DFT results

NiSi (Pnma), randomly placed Cu atoms on Ni sites, 12.0 per 100 lattice sites, or 24% of the Ni sites by GGA-PBEsol (remark: a cell changed shape, which a film might not allow) → shortest Cu–Cu distance 2.59 Å, closest Cu···Ni contact 2.59 Å, closest Cu···Si contact 2.29 Å, shortest Ni–Ni distance 2.60 Å, closest Ni···Si contact 2.22 Å, shortest Si–Si distance 2.57 Å
H-terminated 2×1 surface of 3C-SiC(001), neutral As atom on Si's site, 1.52 nm² cell by rev-vdW-DF2//r²SCAN+rVV10 (remark: r2SCAN+rVV10 missed its lab check; a carrier lies partly on the slab's underside) → E_seg(9→1), top layer, negative = favourable -0.63 eV, layer-9-to-layer-3 segregation energy, inter-row position, negative values favour segregation 0.13 eV, energy of the atom in the third layer under a dimer row relative to the ninth layer 0.24 eV, segregation energy from the ninth atomic layer to the top atomic layer, with that site's H released to the gas as ½ H2, negative if favourable -2.43 eV
amorphous In-Ga-Zn oxide (In:Ga:Zn = 10:1:1), In atom (with a share of the trapped electrons; neighbours O at 2.12, 2.12 and 2.14 Å; nearest metal Ga at 2.69 Å; 2.64 Å from the defect) at interstitial H (charge -1; as a hydroxyl; nearest metals In at 2.6 Å, In at 2.6 Å, In at 2.8 Å, In at 2.9 Å and Zn at 2.9 Å) by LAK on r²SCAN geometries (remark: such values missed their lab check, which had only other elements; a learned potential made the glass; metals trap two of the electrons, and in HSE06 such forms are almost never as stable as charge +1; includes a lasting rearrangement of the glass) → ¹¹⁵In quadrupolar coupling constant C_Q 254 MHz, η (EFG) 0.74
the reaction Ni(iPr-amd)2* → Ni(iPr-amd)* + iPr-amd* on Al/Ni-terminated NiAl(110) precovered with 21.9 Ni per nm², 1.64 nm² cell, iPr-amd: N,N'-diisopropylacetamidinate by harmonic transition-state theory on optB88-vdW//rev-vdW-DF2 (remark: the same calculation in rev-vdW-DF2 missed its lab check on clean surfaces' barriers; the barrier may be far too high, as the path may not begin at the reactant's lowest pose; the surface itself rearranges; the program warned about an electronic state; may be too fast, as any rise to the separated fragments isn't counted) → log10 of the forward rate constant in s⁻¹ at 200 °C 6.2, log10 of the forward rate constant in s⁻¹ at 300 °C 7.2, log10 of the forward rate constant in s⁻¹ at 400 °C 8.0, log10 of the probability of reaction per surface impingement from the gas at 300 °C 0.0
amorphous Si2N2O with 1.7 NH2, 3.4 OH and 3.4 NH per nm², reaction NH2* + H2O → OH* + NH3 (surface group's replacement), 1.18 nm² cell by transition-state theory on HSE06-D3(BJ)//r²SCAN+rVV10 (remark: not checked against measurements; its edge-sharing tetrahedra may be unusually reactive; one patch of a glass that a learned potential made) → log10 of the pseudo-first-order rate constant (s⁻¹) for reaction of a free site with the gas at 1 Torr and 100 °C -4.6, log10 of the pseudo-first-order rate constant (s⁻¹) for reaction of a free site with the gas at 1 Torr and 200 °C -3.3, log10 of the pseudo-first-order rate constant (s⁻¹) for reaction of a free site with the gas at 1 Torr and 300 °C -2.5, log10 of the pseudo-first-order rate constant (s⁻¹) for reaction of a free site with the gas at 1 Torr and 400 °C -1.9, common logarithm of the rate coefficient in s⁻¹ for reaction from the adsorbed state at T = 100 °C -3.9, common logarithm of the rate coefficient in s⁻¹ for reaction from the adsorbed state at T = 200 °C -0.4
entrance-channel complex of the gas-phase InCl2F + HF → InClF2 + HCl protolysis, singlet by ωB97X-D3(BJ) → d(H–Cl) for the bond formed by the reaction 2.46 Å, Mayer bond order (MBO) of the H–Cl bond created during the reaction 0.06
Al/Mo co-doped tetragonal HfO2 (P42/nmc) with 6.25% Al and 3.12% Mo on the cation sites, stress-free, one quasi-random Hf29Al2MoO64 cell by r²SCAN+rVV10 (remark: not checked against measurements; the tetragonal cell is distorted, and is tetragonal only on average) → pseudocubic short-axis length 5.034 Å, intermediate pseudocubic lattice parameter 5.051 Å, maximum pseudocubic lattice parameter 5.225 Å
hydroxylated anatase TiO2(001), with 4.7 terminal OH per nm², surface Ti atom (bonded to 6 O; 1.5 Å below the adsorbate-free surface's top heavy atom) beside intact adsorbed BuPO3H2, coverage 0.78 per nm² by PBEsol ΔSCF on r²SCAN+rVV10 geometries (remark: its lab check passed, but had no case like this; the real surface's full reconstruction is left out; less sure for a transition metal in a compound) → ΔE_B(Ti 2p3/2) relative to the substrate line -0.41 eV
aqueous oxidation of the Si-H bond of Si-H on the dimer of a nine-atom cage cut from Si(100) and capped with H (a cluster model of silicon) by H2O2 with HCl, 3 further explicit waters, etchant at 1 mol/L, its parts already together, one-step oxidation by ωB97M-V/C-PCM//B3LYP-D4 (remark: this method missed its lab check; probably too high, as this functional overestimates saddles with a long O-O bond) → largest free energy barrier at 25 °C measured from the reactants or any preceding minimum 133.6 kJ/mol, per-bond log10 TST rate (rate in s⁻¹) for 1 M preassociated etchant at T = 25 °C -10.6
Si0.5Ge0.5(100)-(2×1):H with one H per dimer atom, surface Si atom (bonded to H, Si and Ge, and to N of the adsorbate; level with the adsorbate-free surface's top heavy atom) beside reacted Al(NMe2)3 (inserted into a surface Ge-Si bond), coverage 0.82 per nm² by r²SCAN+rVV10 (remark: one random arrangement of the alloy; other products may be lower) → length of the Si–H bond 1.50 Å, silicon–silicon bond length 2.37 Å, length of the Si–Ge bond 2.39 Å, interatomic distance of the Si-N bond (substrate to adsorbate) 1.85 Å
clean Co(0001), ordered monolayer of the carboxylic acid C12H25NO2 (R-COOH → RCOO* + ½ H2, R = 11-aminoundecyl), 4.76 molecules per nm², 1 per cell by optB88-vdW on rev-vdW-DF2 geometries (remark: this kind of calculation missed its lab check; such changes were mostly too negative; noisy by about 0.05 eV) → work function shift ΔΦ on coating -2.43 eV
vitreous GeSe2, reaction Ge-Se + H2S → Ge-SH + H-Se of one molecule with one Ge-Se bond, at one 2.38 Å bond picked for a low product, with the attacked Ge bonded to 4 Se, and the leaving Se to 2 Ge at an angle of 81° to the bond, at the transition state by r²SCAN+rVV10 (remark: a learned potential made the glass) → QTAIM charge of the attacked Ge center 1.02 e, atoms-in-molecules (AIM) net charge of the leaving selenium -0.63 e, AIM charge on the sulfur atom from the reactant molecule -0.13 e, Bader charge on the transferred H atom 0.15 e
non-crystalline In–Ga–Zn oxide with [In]:[Ga]:[Zn] = 3:1:1, O atom (bonded to 3 In and 1 Zn; 2.76 Å from the defect) at an O vacancy (charge +2; the missing O was bonded to 3 In; nearest metals In at 2.2 Å, In at 2.5 Å, In at 3.1 Å, Ga at 3.5 Å and In at 3.5 Å) by r²SCAN (remark: such values missed their lab check; a learned potential made the glass) → ¹⁷O quadrupole coupling C_Q (eQV_zz/h) 3.77 MHz, η (EFG) 0.26
CH2CH2OH on Rh(111) with 1.9 preadsorbed MeCp ligands per nm², 1.57 nm² cell by RPBE//rev-vdW-DF2 (remark: the same calculation in rev-vdW-DF2 missed its lab check on clean surfaces) → reaction energy to form it from the gases CH4, H2O and H2 2.93 eV
monoclinic zirconium(IV) oxide, zirconium-site platinum, charge -1, spin 1/2, about C1 symmetry, nucleus: O with 2 Zr at 1.99 to 2.07 Å and 1 Pt at 2.28 Å, 2.28 Å from the atom with the most spin by PBEsol on HSE06 geometries (remark: this charge is never the stable one) → ¹⁷O isotropic hyperfine coupling constant -104 MHz, electron–nuclear dipolar coupling constant T for ¹⁷O (A∥ = A_iso + 2T) -18.8 MHz, ¹⁷O C_Q -3.37 MHz, Voronoi spin population of the atom 0.134 electrons
B diffusion along the (10-11)[1-210] symmetric tilt grain boundary in hcp Ru by GGA-PBEsol (remark: the same calculation in r2SCAN missed its lab check) → E_m(B_i) along [1-210] 1.19 eV, E_m(B_i) along [10-1-2] 2.18 eV